r²SCAN gives WNbCSn (space group P-3m1) a ρ(300 K) of 42.3 μΩ·cm.

r²SCAN predicts that 1T-cobalt ditelluride has a ρ(300 K) of 26.4 μΩ·cm.

PBEsol predicts that Sc2O (space group P63mc) (on the lattice of Sc2N) has a ρ(300 K) of 114.9 μΩ·cm.

r²SCAN predicts that tetragonal VNbRh6 (space group P4/mmm, #123) has a ρ(300 K) of 10.4 μΩ·cm.

r²SCAN predicts that trigonal Hf3TiC2Si2 (space group P3m1, #156) has a ρ(300 K) of 29.1 μΩ·cm.

PBEsol predicts that hexagonal V2PdN (space group P63/mmc, #194) has a ρ(300 K) of 17.2 μΩ·cm.

r²SCAN predicts that trigonal LiYAl4 (space group P-3m1, #164) has a ρ(300 K) of 31.9 μΩ·cm.

In experiments on unstrained RuO2 (P42/mnm), the resistivity is 50 μΩ cm. PBEsol gives RuO2 (space group P42/mnm) (+1.5% uniaxial strain along [100]) a ρ(300 K) of 40.1 μΩ·cm.